Q: What does transition-state theory on optB88-vdW//r2SCAN+rVV10 give for the reaction [C4H12NSi]* + Ru(acac)2(CO)2 → [C4H12NSi]Ru(acac)2(CO)* + CO (Ru(acac)2(CO)2 = bis(acetylacetonato)dicarbonylruthenium) at a full inhibitor layer of bis(dimethylamino)dimethylsilane (bound by SiMe2(NMe2)2 + H* → SiC4H12N* + C2H7N; 0.7 per nm²) on methylated amorphous SiO2 (a model of SiOCH), with 2.8 Si-CH3 and 1.4 OH per nm² (1.45 nm² cell, gas at 10 Pa) (remark: not checked against measurements; one patch of a glass that a learned potential made; the slab may have a lower form; with estimated vibrations)?
A: The log10 of the rate constant of the reaction from the adsorbed state in s⁻¹ (250 °C) is -9.3.

Task: estimate the ωB97M-V//r2SCAN+rVV10 result for the reaction C4H7O2* + H* → C3H8 + CO2* at a full inhibitor layer of butanoic acid (bound by nPrCOOH + OH* → C4H7O2* + H2O; 5.0 per nm²) on amorphous HfO2 film surface with an areal OH density of 6.7/nm² (supercell area of 1.19 nm²) (remark: r2SCAN+rVV10 missed its lab check on layers' densities and losses; one patch of a glass that a learned potential made).
Answer: activation barrier 3.32 eV

Task: estimate the BEEF-vdW on rescaled rev-vdW-DF2 geometries result for Ta substituting for one Ni atom at a depth of 0.7 Å in Si-terminated NiSi2(111) (remark: the same calculation in rev-vdW-DF2 missed its lab check on pure metals).
Answer: substitution energy (Ta taken from solid Ta, Ni returned to ferromagnetic solid Ni) 1.69 eV

Q: What does LDA + Kubo-Greenwood on PBEsol geometries give for N atoms randomly occupying interstitial sites in Ta (elemental tantalum) [#229] (6.0 defects per 100 lattice sites, static lattice, directionally averaged) (remark: not checked against measurements)?
A: The residual resistivity is 27.3 μΩ cm and the residual resistivity per defect concentration is 4.5 μΩ cm per % of sites.